Computed values

crystal & space group & system & theory & remark & result & experimental value \\
\hline
cubic indium monotelluride & #225 & +2.4% (111) biaxial strain & LDA & doubtful & ΔE vs. the undeformed cell 6.191 meV/atom & - \\
trigonal CsF6LiPb & #149 & - & GGA-PBEsol & - & lowest zone-centre optic mode frequency (negative when imaginary) 46.12 1/cm; mean clamped-ion dielectric constant 2.179; isotropically averaged refractive index n(λ → ∞) 1.476; birefringence (ne − no) -0.017 & - \\
hexagonal NbNiSi & #189 & - & MACE-MPA-0 (machine-learned potential) & without LO-TO splitting & top zone-centre optical mode 377 1/cm & - \\
orthorhombic ordered Cd0.75Hg0.25Te & #38 & - & PET-MAD-S 1.6 (machine-learned potential) & - & heat of formation -0.4 eV atom⁻¹ & - \\
cubic AgCu & #221 & - & PET-OMat-S (machine-learned potential) & - & stiffness matrix element C11 109.7 GPa; stiffness matrix element C12 112.5 GPa; stiffness matrix element C44 63.17 GPa & - \\
ScV2N & Cmmm & - & r2SCAN+SOC & - & density of states within about 0.2 eV of the Fermi energy 0.837 states/eV per atom; mean magnitude of the group velocity on the Fermi surface 2.571 10⁵ m/s & - \\
rhombohedral CdMg2S4Zn & #160 & - & GGA-PBEsol & - & theoretical min. direct gap 1.205 eV & - \\
zinc-blende AlAs & F-43m & +1.2% shear strain between [001] and [110] & WC & - & theoretical min. direct gap 1.810 eV & unstrained AlAs (zincblende, F-43m): smallest direct gap 3.14 eV (300 K, transmission) \\